Calculated properties

r²SCAN ΔSCF on r²SCAN+rVV10 geometries gives an O atom (bonded to Mo; accepting an H bond from N; one of 2 alike) of intact adsorbed MoO2Cl2 on aminated monoclinic HfO2(001) with 3.8 × 10¹⁴ cm⁻² bridging NH2 and 3.8 × 10¹⁴ cm⁻² bridging OH (adsorbate coverage of 0.95 per nm²) (remark: its lab check passed, but had no case like this; the surface is metastable, as it has a lower form) a BE(O 1s) relative to E_vac of the surface prior to adsorption (single-line experimental calibration) of 535.31 eV, an O 1s chemical shift referenced to the substrate's own O 1s line of 0.60 eV, an initial-state contribution to the O 1s core-level shift relative to the substrate peak of 0.92 eV and a screening component of the substrate-referenced oxygen 1s binding-energy shift of -0.32 eV.

PBEsol ΔSCF on r²SCAN+rVV10 geometries gives an O atom (in C4H10InO3; bonded to O and C) of the adsorbed product of the step O-InEt2* + O3 → O-InEt(OOOEt)* (earlier: InEt3 binds at O-H and loses Et as C2H6) on (101) face of alpha-cristobalite SiO2 carrying 4.9 hydroxyls per square nanometre as single silanols (adsorbate coverage of 0.61 per nm²) (remark: its lab check passed, but had no case like this; the product may have lower forms) a BE(O 1s) relative to E_vac of the surface prior to adsorption (single-line experimental calibration) of 539.38 eV and an O 1s chemical shift referenced to the substrate's own O 1s line of 1.44 eV.

r²SCAN ΔSCF on r²SCAN+rVV10 geometries gives a surface O atom (bonded to 3 Ti, and to Al of the adsorbate; 1.2 Å below the adsorbate-free surface's top heavy atom) beside the adsorbed product of the step AlMe2* → AlMe* + Me* (earlier: AlMe3 monomer dissociates at its bond to Me) on pristine anatase TiO2(101) (adsorbate coverage of 0.86 per nm²) (remark: its lab check passed, but had no case like this; the product may have lower forms) a BE(O 1s) relative to E_vac of the surface prior to adsorption (single-line experimental calibration) of 536.21 eV, an O 1s chemical shift referenced to the substrate's own O 1s line of 0.62 eV, an initial-state contribution to the O 1s core-level shift relative to the substrate peak of 0.08 eV and a screening component of the substrate-referenced oxygen 1s binding-energy shift of 0.54 eV.

PBEsol ΔSCF on r²SCAN+rVV10 geometries gives a surface O atom (bonded to 5 Al; 2.2 Å below the adsorbate-free surface's top heavy atom; one of 2 alike) beside reacted SF4 (split into F3S (on O) and F (on Al)) on bare (0001) surface of α-Al2O3 (adsorbate coverage of 0.73 per nm²) (remark: its lab check passed, but had no case like this; other products may be lower) a BE(O 1s) relative to E_vac of the surface prior to adsorption (single-line experimental calibration) of 535.77 eV and an O 1s chemical shift referenced to the substrate's own O 1s line of 0.30 eV.

HSE06 ΔSCF on r²SCAN+rVV10 geometries predicts that a surface O atom (bonded to Zn, and to Si of the adsorbate; 0.1 Å above the adsorbate-free surface's top heavy atom) beside the adsorbed product of the step O-H* + SiH(NMe2)3 → O-SiH(NMe2)2* + HNMe2 on hydroxylated wz-ZnO(0001) (5.6 μ-OH nm⁻²) (adsorbate coverage of 0.92 per nm²) (remark: its lab check passed, but had no case like this; the slab has an unscreened polarization field; the slab's own field lowers the top's lines by roughly 0.2 eV against the substrate's; the product may have lower forms) has a BE(O 1s) relative to E_vac of the surface prior to adsorption (single-line experimental calibration) of 533.68 eV and an O 1s chemical shift referenced to the substrate's own O 1s line of 0.56 eV.

r²SCAN ΔSCF on r²SCAN+rVV10 geometries predicts that a surface O atom (bonded to Ga, and to Si of the adsorbate; 1.2 Å above the adsorbate-free surface's top heavy atom) beside reacted Si2Cl6 (split into Cl4Si2 (on O) and 2 × Cl (on Ga)) on bare β-Ga2O3(010) (coverage 0.73 per nm²) (remark: its lab check passed, but had no case like this; the surface is metastable, as it has a lower form; other products may be lower) has a BE(O 1s) relative to E_vac of the surface prior to adsorption (single-line experimental calibration) of 536.51 eV, an O 1s chemical shift referenced to the substrate's own O 1s line of 0.17 eV, an initial-state contribution to the O 1s core-level shift relative to the substrate peak of -0.30 eV and a screening component of the substrate-referenced oxygen 1s binding-energy shift of 0.47 eV.

PBEsol ΔSCF on r²SCAN+rVV10 geometries predicts that a surface O atom (bonded to Mo of the adsorbate; 3.6 Å above the adsorbate-free surface's top heavy atom) beside reacted MoF6 (split into F5MoO (with O from the slab, on La) and F (on La)) on bare h-La2O3(0001) (adsorbate coverage of 0.83 per nm²) (remark: its lab check passed, but had no case like this; other products may be lower; a little less sure, as it converged slowly) has a BE(O 1s) relative to E_vac of the surface prior to adsorption (single-line experimental calibration) of 536.72 eV.